Simulation summary

## additional F atom in a-Ta50N32O18, mean across supercells
r2SCAN on a learned potential's geometries results
remark: a learned potential made the glass
average hop distance along the lowest-barrier percolating path: 1.6 Å

## additional He atom in a-Ru50Ta50, mean across supercells
r2SCAN on a learned potential's geometries results
remark: a learned potential made the glass
average hop distance along the lowest-barrier percolating path: 2.3 Å